Calculations on a supported cluster of 5 bismuth atoms on bare β-Si3N4(0001) (lowest-energy flat-lying configuration) with r²SCAN+rVV10 (remark: the surface is metastable, as it has a lower form) yield a shortest Bi-Bi distance within the cluster of 3.18 Å, a shortest distance to a surface N atom of 2.21 Å, a net Bader charge on the cluster of 2.20 e, a net Hirshfeld spin moment on the cluster of 0.8 μB and an adhesion energy against the free cluster frozen in this shape (positive if bound) of 13.01 eV.